Computed values

Ca-Rh-Ga compound Ca₃Rh₄Ga₂ (C2/m) by r²SCAN -> Re εr at 633 nm wavelength -2.0, imaginary part of the relative permittivity at 633 nm 16
Pd₇Bi₂Se₂ (palladium bismuth selenide) (C2/m) by r²SCAN -> Re εr at 633 nm wavelength -0.19, imaginary part of the relative permittivity at 633 nm 19
Ca-Ag-Sn compound Ca₃Ag₂Sn (P4/mmm) by r²SCAN -> Re εr at 633 nm wavelength -8.5, imaginary part of the relative permittivity at 633 nm 9.7
La-Pd-Pt-Al compound La₂PdPt₃Al₂ (P3m1) by r²SCAN -> Re εr at 633 nm wavelength -3.3, imaginary part of the relative permittivity at 633 nm 10